Within r²SCAN+rVV10, TlSbO3 in C2/m is found to have a density of 6.76 g/cm^3, an energy relative to the most stable decomposition products of 13 meV/atom and an E_coh of 4.15 eV atom⁻¹.